compound	space group	case	functional	result
TiV$_{2}$Mo	F$\bar{4}$3m	Ag$_{Mo}$ defect, 25% Ag doping	r²SCAN	lattice constant a 6.165 Å; mean dopant-site bond length (CN = 8) 2.734 Å; ΔV$_{atom}$/V$_{atom}$ 0.610 %
Mn$_{4}$ZnN$_{3}$	P6$_{3}$/mmc	O$_{N}$ defect (site 1 of 2), 5.56% O doping	r²SCAN	lattice constant a 2.947 Å; c 22.80 Å; mean dopant-site bond length (CN = 6) 2.140 Å; ΔV$_{atom}$/V$_{atom}$ 0.435 %
Nb$_{2}$AlSb$_{3}$	P$\bar{4}$m2	-	r²SCAN	lattice constant a 3.833 Å; c 8.366 Å
tetragonal Al2 Ga1 In1 N4	P-42c	Mg dopant on an In site, 1/4 substitution	r²SCAN	lattice constant a 4.542 Å; c 9.058 Å; mean dopant-site bond length (CN = 4) 2.095 Å; ΔV$_{atom}$/V$_{atom}$ -0.896 %
LaFeSi$_{2}$	Cmcm	As$_{Si}$ defect (5-fold site), substituted fraction x = 1/16	r²SCAN	lattice constant a 4.158 Å; cell parameter along the b axis 17.25 Å; c 4.037 Å; mean dopant-site bond length (CN = 5) 2.391 Å; ΔV$_{atom}$/V$_{atom}$ 0.362 %
CaNb23Au8	I-4m2	-	r²SCAN	lattice constant a 10.47 Å; c 10.49 Å
Mg$_{3}$Hf$_{2}$	R$\bar{3}$m	-	r²SCAN	lattice constant a 3.195 Å; c 38.44 Å; ρ$_{calc}$ 6.303 g/cc; average nearest-neighbor distance ⟨d$_{NN}$⟩ 3.114 Å; shortest interatomic distance 3.016 Å
Nb$_{2}$Mo$_{3}$Se$_{10}$	-	W$_{Nb}$ defect (site 2 of 2) in a sheet, substituted fraction x = 1/4	GGA-PBEsol	lattice constant a 3.315 Å; cell parameter along the b axis 14.43 Å; vertical distance between the top and bottom atoms 3.437 Å; mean dopant-site bond length (CN = 6) 2.527 Å; relative variation of the area per atom -1.040 %
Mg$_{2}$YCu$_{9}$	R$\bar{3}$m	Au$_{Cu}$ defect (site 1 of 3), 3.7% Au doping	r²SCAN	lattice constant a 4.981 Å; c 24.23 Å; mean dopant-site bond length (CN = 6) 2.550 Å; ΔV$_{atom}$/V$_{atom}$ 1.478 %
TiNbCN	C2/m	Sn$_{Ti}$ defect (next to 5 C and 1 N), substituted fraction x = 1/12	r²SCAN	lattice constant a 9.807 Å; cell parameter along the b axis 4.388 Å; c 8.782 Å; mean dopant-site bond length (CN = 6) 2.239 Å; ΔV$_{atom}$/V$_{atom}$ 1.156 %
InPb$_{2}$I$_{5}$	Fmmm	-	r²SCAN	lattice constant a 12.67 Å; cell parameter along the b axis 12.68 Å; c 15.43 Å
TaS2	R-3m	Sb substituting for Ta, 1 in 8	r2SCAN+D3(BJ)	lattice constant a 3.454 Å; c 35.48 Å; mean dopant-site bond length (CN = 6) 2.567 Å; ΔV$_{atom}$/V$_{atom}$ 3.869 %